Q: What does r²SCAN give for Na3In3RhO8 in R-3m?
A: The effective density of valence states at 300 K is 1.2e+21 per cm³, the distance to the next valence band of its spin is 0.00 eV and the distance to the valence top of the other spin is 0.22 eV.

Task: estimate the r²SCAN+U result for K2Co3(SO4)3(OH)2·2H2O in Cmc21.
Answer: effective density of valence states at 300 K 9.2e+20 per cm³, distance to the next valence band of its spin 0.00 eV and distance to the valence top of the other spin 0.02 eV

Q: What does r²SCAN give for Mn3Ga2Cr12Se24 in I-4m2?
A: The effective density of valence states at 300 K is 1e+20 per cm³, the distance to the next valence band of its spin is 0.00 eV and the distance to the valence top of the other spin is 0.47 eV.

Q: What does r²SCAN+U give for cesium hexafluorocobaltate(IV) in Fm-3m?
A: The effective density of valence states at 300 K is 4.4e+20 per cm³, the distance to the next valence band of its spin is 0.00 eV and the distance to the valence top of the other spin is 0.38 eV.

Task: estimate the r²SCAN+U result for RbCe2Cl6 in C2/c.
Answer: effective density of valence states at 300 K 1.1e+21 per cm³ and distance to the next valence band of its spin 0.00 eV

Q: What does r²SCAN+U give for Fe3O2F4 in Cmmm?
A: The effective density of valence states at 300 K is 1e+21 per cm³, the distance to the next valence band of its spin is 0.00 eV and the distance to the valence top of the other spin is 0.11 eV.

Task: estimate the r²SCAN+U result for BaFe4InO7 in P21.
Answer: effective density of valence states at 300 K 1.6e+21 per cm³, distance to the next valence band of its spin 0.00 eV and distance to the valence top of the other spin 0.02 eV

Task: estimate the r²SCAN+rVV10 result for UP2S7 in Fddd.
Answer: effective density of valence states at 300 K 6.1e+19 per cm³, distance to the next valence band of its spin 0.00 eV and distance to the valence top of the other spin 0.74 eV

Q: What does r²SCAN give for Cu(SO2)2(PF6)2 in Fdd2?
A: The effective density of valence states at 300 K is 5.1e+20 per cm³, the distance to the next valence band of its spin is 0.00 eV and the distance to the valence top of the other spin is 0.53 eV.

Task: estimate the r²SCAN+rVV10 result for PuBr3F in P1.
Answer: effective density of valence states at 300 K 2.1e+20 per cm³, distance to the next valence band of its spin 0.05 eV and distance to the valence top of the other spin 0.14 eV

Q: What does r²SCAN+rVV10 give for PuI2F in R3m?
A: The effective density of valence states at 300 K is 1.4e+20 per cm³, the distance to the next valence band of its spin is 0.19 eV and the distance to the valence top of the other spin is 1.00 eV.

Q: What does r²SCAN+U give for BaMoF5 in P212121?
A: The effective density of valence states at 300 K is 7.7e+20 per cm³ and the distance to the next valence band of its spin is 0.00 eV.